First-principles data

clean Mo(110), reaction GaCl3 → Ga* + Cl* + Cl* + Cl* (in which further bonds part too), supercell area of 1.12 nm²; RPBE//r2SCAN+rVV10 (remark: not checked against measurements; other bonds change too); ΔEr for forming the adsorbed products from the non-interacting reactants, with the surface annealed: -3.30 eV
the reaction Ir(CO)* → Ir* + CO* on Si-terminated IrSi(011) (axes b < a < c); r2SCAN+rVV10//rev-vdW-DF2 (remark: this method puts whole depositions too far uphill); ΔEr (each adsorbed species calculated separately): 1.12 eV
non-crystalline Al2O3 with 7.2 surface OH groups per square nanometer, reaction CH3O3S* + H2 → MeSO3H + H* at a full inhibitor layer of methanesulfonic acid (bound by MeSO3H + OH* → CH3SO3* + H2O; 3.6 per nm²), supercell area of 1.11 nm²; r2SCAN+rVV10 (remark: this method missed its lab check on layers' densities and losses; one patch of a glass that a learned potential made; the reference surface relaxed to a lower form; the slab has a lower form); reaction energy with the products still adsorbed, referenced to the separated reactants: 1.47 eV; reaction energy from the separated reactants to the separated products: 2.71 eV; E_des of the gaseous product: 1.24 eV
hydroxylated (101) surface of α-cristobalite SiO2, 4.9 OH nm⁻², all single silanols, reaction O-SiH2(NHtBu)* + NH3 → O-SiH2(NH2)* + tBuNH2 (co-reactant's ligand exchange; following O-H* + SiH2(NHtBu)2 → O-SiH2(NHtBu)* + tBuNH2; the grafted Si is bonded to one O of the surface), surface supercell of 1.63 nm²; RPBE//r2SCAN+rVV10 (remark: not checked against measurements; the by-product is still bonded); reaction energy excluding product desorption (separated reactants to adsorbed products): 0.59 eV; desorption energy of the gas-phase product: -0.59 eV
Al(CH3)_ads + H_ads → Al_ads + CH4_ads on the (10-15) surface of ruthenium; optB88-vdW//rev-vdW-DF2 (remark: this method puts whole depositions too far uphill); ΔEr (each adsorbed species calculated separately): 0.16 eV
bare C54-TiSi2(001), reaction Hf(NMe2)4 → C8H23HfN4* + H* (by C-H scission; Hf(NMe2)4 = tetrakis(dimethylamido)hafnium) at a full inhibitor layer of butanal (bound by butanal → C4H7O* + H*; 3.8 per nm²), less one molecule per cell,, 1.57 nm² cell; optB88-vdW//r2SCAN+rVV10 (remark: not checked against measurements; a product has no bond to the surface, and might desorb; the inhibitors move aside, over an unknown barrier; the slab has a lower form); reaction energy with the products still adsorbed, referenced to the separated reactants: -0.20 eV
clean Cu(111), reaction [C4H10O3P]* + MoCl5 → Cl* + [C4H10O3P]MoCl4* at a full inhibitor layer of butylphosphonic acid (bound by BuPO3H2 → PC4H10O3* + ½ H2; 5.4 per nm²), less one molecule per cell,, supercell area of 1.48 nm²; r2SCAN+rVV10 (remark: not checked against measurements; the reference layer relaxed to a lower form); reaction energy with the products still adsorbed, referenced to the separated reactants: -0.83 eV
model native oxide of Mo: a-MoO3, 4.1 OH nm⁻², reaction O-H* + HfCp2Cl2 → O-Hf(C5H5)2Cl* + HCl (HfCp2Cl2 = dichlorobis(cyclopentadienyl)hafnium), supercell area of 1.46 nm²; optB88-vdW//r2SCAN+rVV10 (remark: not checked against measurements; one patch of a glass that a learned potential made); reaction energy from the separated reactants to the separated products: -0.80 eV
CH3C(CH)(CH3)N(ads) → CH3C(CH)CH3(ads) + N(ads) on hexagonal MoSi2(10-11) (Si termination); r2SCAN+rVV10//rev-vdW-DF2 (remark: not checked against measurements); ΔEr (each adsorbed species calculated separately): 0.57 eV
glassy CaMgSi2O6, reaction Mg-O + H2O → Mg-OH + H-O of one molecule with one Mg-O bond, at one 2.02 Å bond picked for a low transition state and for a low product, with the attacked Mg bonded to 5 O, and the leaving O to 1 Si, 1 Mg and 1 Ca at angles of 88° and 118° to the bond; r2SCAN on r2SCAN+rVV10 geometries (remark: the same calculation in r2SCAN+rVV10 missed its lab check on reaction energies; a learned potential made the glass; other bonds change too; the search is unsure in glasses with a metal; the attacked bond doesn't fully break; includes a lasting rearrangement of the glass); energy of reaction from the separated gas molecule and glass, negative when energetically favored: -0.96 eV
surface reaction IrF_ad → Ir_ad + F_ad on I/Ir(111) (I precoverage 2.9 atoms nm⁻²), A = 1.03 nm²; RPBE//rev-vdW-DF2 (remark: this method puts whole depositions too far uphill); ΔEr (each adsorbed species calculated separately): 0.86 eV
AlBrI2* → AlI2* + Br* on the Al-terminated Al3Ta(110) surface; rev-vdW-DF2 (remark: this method puts whole depositions too far uphill); ΔEr (each adsorbed species calculated separately): 0.33 eV
NH(ads) + O(ads) → OH(ads) + N(ads) on Si-terminated CoSi2(111); r2SCAN+rVV10//rev-vdW-DF2 (remark: not checked against measurements; the surface itself rearranges); ΔEr (each adsorbed species calculated separately): 0.15 eV
the reaction WOF* → WF* + O* on W(110); optB88-vdW//rev-vdW-DF2 (remark: this method puts whole depositions too far uphill); ΔEr (each adsorbed species calculated separately): -0.08 eV
bond scission of adsorbed SiHCl3 that gives SiCl3* and H* on rhodium (111); optB88-vdW//rev-vdW-DF2 (remark: not checked against measurements); ΔEr (each adsorbed species calculated separately): -1.59 eV
disordered RuO2 layer on Ru(0001), with 3.8 OH per nm² (a model of ruthenium's native oxide), reaction Ru(tmm)(CO)3 → Ru(tmm)(CO)2* + CO (Ru(tmm)(CO)3 = tricarbonyl(trimethylenemethane)ruthenium) at a full inhibitor layer of bis(dimethylamino)dimethylsilane (bound by SiMe2(NMe2)2 + H* → SiC4H12N* + C2H7N; 1.9 per nm²), supercell area of 1.57 nm²; rev-vdW-DF2//r2SCAN+rVV10 (remark: not checked against measurements; its electronic state is in doubt; one patch of a glass that a learned potential made); reaction energy from the separated reactants to the separated products: 1.41 eV
reaction TiCpCl3* + H* → TiCl3* + CpH* on N/Ti-terminated TiN(100); r2SCAN+rVV10//rev-vdW-DF2 (remark: this method puts whole depositions too far uphill); ΔEr (each adsorbed species calculated separately): 0.20 eV
Mo(NH3)Br2* → Mo(NH3)Br* + Br* on the Mo/N-terminated β-Mo2N(001) surface; RPBE//rev-vdW-DF2 (remark: this method puts whole depositions too far uphill); ΔEr (each adsorbed species calculated separately): 0.25 eV
aminated monoclinic HfO2(001), with 3.8 bridging NH2 and 3.8 bridging OH per nm², reaction BuSH → SBu* + H* (by S-H scission; BuSH = butanethiol), 1.06 nm² cell; rev-vdW-DF2//r2SCAN+rVV10 (remark: not checked against measurements; the slab has a lower form); ΔEr for forming the adsorbed products from the non-interacting reactants, with the surface annealed: -0.58 eV
conversion of adsorbed CH2NC(CH3)NC and adsorbed oxygen into adsorbed CHNC(CH3)NC and adsorbed OH on Co(0001); rev-vdW-DF2 (remark: not checked against measurements); ΔEr (each adsorbed species calculated separately): 0.07 eV
bare Pt(111), reaction HfCl4 → HfCl3* + Cl* at a full inhibitor layer of trimethoxy(propyl)silane (bound by Si(nPr)(OMe)3 → SiC6H15O3* + ½ H2; 1.8 per nm²), 1.67 nm² cell; optB88-vdW//r2SCAN+rVV10 (remark: not checked against measurements); reaction energy with the products still adsorbed, referenced to the separated reactants: -1.01 eV
loss of one H atom from adsorbed CH2CH to the Al/Ir-terminated IrAl(110) surface, leaving CH2C* and H*; RPBE//rev-vdW-DF2 (remark: not checked against measurements); ΔEr (each adsorbed species calculated separately): 0.02 eV
elementary step Ti(C2H4)(CH3)Cl2* → Ti(CH3)Cl2* + C2H4* on Al-terminated γ-phase TiAl(110); RPBE//rev-vdW-DF2 (remark: this method puts whole depositions too far uphill; may include the slab's own magnetism); ΔEr (each adsorbed species calculated separately): 0.57 eV
(2×1) Si(100) with H on every dimer atom, one each, etch step (*Si)SiF3 + HCl(g) → *SiH + SiClF3(g) (HCl breaking the last Si-Si back bond; once the site has reacted with 2 HF), cell area 1.18 nm²; RPBE//r2SCAN+rVV10 (remark: not checked against measurements; other bonds change too; the product probably lies well above its usual form); reaction energy from the separated reactants to the separated products: -0.48 eV